Simulation summary

BeHg3S4 (I-42m), (100) surface, 5.6 Å film / r²SCAN / surface energy: 0.6 J/m²
Ti2NbCN2 (I4mm), (100) surface, 4.6 Å film / BLYP / work function: 3.0 eV
HgCu$_{2}$SiS$_{2}$Te$_{2}$ (C2, No. 5), Ag replacing Cu, 1 in 8 / M05 / calculated widest gap near the Fermi level: 2.000 eV / calculated gap between filled and empty levels: 2.000 eV
TiZr$_{2}$N$_{3}$ (P-62c, No. 190) / MS0 / calculated band gap: 0.0 eV
InCd$_{2}$AgS$_{4}$ (I-42m, No. 121), Ti replacing In, 1 in 5 / r²SCAN / net spin moment of the cell: 0.999 μB / largest spin moment on one atom: 0.809 μB
Nb2C (P-3m1), (10-10) surface, 13.5 Å film / r²SCAN / density of states within about 0.2 eV of the Fermi level: 0.537 states/eV per atom
Sn$_{4}$PtIr$_{3}$Mn$_{4}$ (P-43m, No. 215) / PET-OMat-S (machine-learned potential) (remark: not the ground state) / formation energy: -0.2 eV per atom
Sr4Zn2AlSi5 (P-6m2), Ag substituting for Zn, 1 in 6 / HSE06 (remark: doubtful: the cells may differ in a second way, such as a distortion that only some of them made, so their differences needn't come from the stated change) / density of states within about 0.4 eV of the Fermi level: 0.299 states/eV per atom
dizirconium carbide (P-3m1, No. 164), neutral C monovacancy, 27-atom cell, C-rich / r2SCAN+SOC / formation energy: 2.9 eV
LaBaSi$_{2}$ (Cmcm, No. 63) / MS-B86bl / density of states within about 0.4 eV of the Fermi level: 0.648 states/eV per atom
triiron aluminide (I4/mmm, No. 139), Ga replacing Al, 1 in 8 / PBEsol / lattice constant a: 3.985 Å / lattice constant c: 11.41 Å / mean distance from the doped site to its 8 nearest neighbours: 2.447 Å / change in volume per atom: 0.083 %
Ca$_{5}$Ge$_{3}$ (I4/mcm, No. 140), neutral Ca monovacancy (4-fold site), 32-atom cell, Ge-rich / r²SCAN / formation energy: 1.0 eV
PbSr$_{2}$ (Pnma, No. 62), (0 0 1) surface, 10.1 Å film / HISS+SOC (remark: doubtful: the k-points may have missed a band edge, or a crossing of bands) / calculated band gap: 0.2 eV
Ta$_{3}$CSe$_{3}$ (R-3, No. 148) / rVV10 / density of states within about 0.4 eV of the Fermi level: 0.435 states/eV per atom / shear modulus (Hill average): 31.95 GPa / Young's modulus (Hill average): 82.10 GPa / elastic constant C11: 183.0 GPa / elastic constant C12: 51.62 GPa / elastic constant C13: 25.12 GPa
In$_{4}$Cu$_{5}$Ni$_{3}$ (P-3m1, No. 164), (10-10) surface, 7.4 Å film / HSE06 / calculated band gap: 0.0 eV
CuPt$_{3}$Y$_{2}$ (P6$_{3}$/mmc, No. 194), (10-10) surface, 9.4 Å film / BEEF-vdW / work function: 3.7 eV
InAuTe$_{2}$ (I-42m, No. 121), (0 0 1) surface, 20.7 Å film / r²SCAN / electron affinity: 4.2 eV
GaRhLa (P4/nmm, No. 129), (1 0 0) surface, 6.4 Å film / r2SCAN+D3(BJ)+SOC / work function: 3.1 eV
GaIr$_{2}$TiLa (I-4m2, No. 119), (1 0 0) surface, 8.1 Å film / optB88-vdW / density of states within about 0.2 eV of the Fermi level: 0.957 states/eV per atom
Si$_{3}$GeSn$_{2}$ (P3m1, No. 156), As replacing Sn (site 1 of 4), 1 in 12 / HSE06 / density of states within about 0.4 eV of the Fermi level: 0.159 states/eV per atom
NbTe$_{2}$Se (Pm, No. 6) / SevenNet-0 (machine-learned potential) (remark: doubtful: it includes the strain energy of another functional's geometry) / energy of mixing from NbTe3 and NbSe3 in the P21/m structure: 1.191 meV/atom
ZnCu$_{2}$SiSTe$_{3}$ (Cm, No. 8), Ga replacing Zn, 1 in 4 / N12 / calculated gap between filled and empty levels: 0.000 eV
ZnPt$_{3}$V$_{2}$ (P4/mmm, No. 123), (1 1 0) surface, 7.7 Å film / BLYP / density of states within about 0.2 eV of the Fermi level: 1.040 states/eV per atom
InCuAgSc (F-43m, No. 216) / r²SCAN / density of states within about 0.2 eV of the Fermi level: 0.361 states/eV per atom / mean Fermi velocity: 6.274 10⁵ m/s